Calculated properties

| crystal | symmetry | theory | volume [Å³ per atom] |
|---|---|---|---|
| Cs2PtF4Cl2 | I4/mmm | PBEsol | 22.6 |